DFT results

1. IZO glass (In:Zn = 76:24): r2SCAN with HSE06's shift (remark: a learned potential made the glass) refractive index at 633 nm 2.162